First-principles data

We ran HSE06 hybrid DFT on a S dopant on a N site (S(N)) (site 2 of 4) in Al3GaIn2N6 in R3 (1 in 24) and found that its theoretical widest gap near the Fermi level is 2.489 eV and its theoretical gap between filled and empty levels is 0.000 eV.
We ran GGA-PBEsol on a Cd dopant on a Zn site (Cd(Zn)) (site 3 of 3) in Zn3PBrI2 in Pm (1 in 12) and found that its theoretical widest gap near the Fermi level is 1.510 eV and its theoretical gap between filled and empty levels is 1.510 eV.
When a neutral As vacancy (site 1 of 4) in Ga2PAs in P1 (32-atom cell) is calculated with HSE06 hybrid DFT, the theoretical widest gap near the Fermi level is 0.804 eV and the theoretical gap between filled and empty levels is 0.000 eV. In the lab, undoped GaP0.5As0.5 (alloy, F-43m) shows a band gap of 2.05 eV.
We ran HSE06 hybrid DFT on Al2Ga3N2P3 in I-4m2 and found that its theoretical widest gap near the Fermi level is 0.737 eV and its theoretical gap between filled and empty levels is 0.737 eV.
We ran HSE06 hybrid DFT on Co substituting for In in chalcopyrite AgInS2 in I-42d (1 in 8) (remark: doubtful) and found that its theoretical widest gap near the Fermi level is 0.661 eV. Experiment gives undoped AgInS2 (chalcopyrite, I-42d) a band gap of 1.87 eV (300 K).
When a Ge dopant on a Sn site (Ge(Sn)) in SnCaS2 in P4/nmm (1 in 8) is calculated with HSE06 hybrid DFT (remark: doubtful: the k-points may have missed a band edge, or a crossing of bands), the theoretical widest gap near the Fermi level is 0.689 eV and the theoretical gap between filled and empty levels is 0.689 eV.
We ran HSE06 hybrid DFT on a neutral As vacancy (site 3 of 3) in Al7P3As3Sb in Imm2 (28-atom cell) and found that its theoretical widest gap near the Fermi level is 0.451 eV and its theoretical gap between filled and empty levels is 0.000 eV.
We ran MS0 on pseudobrookite-type TiAl2O5 and found that its theoretical widest gap near the Fermi level is 3.651 eV and its theoretical gap between filled and empty levels is 3.651 eV.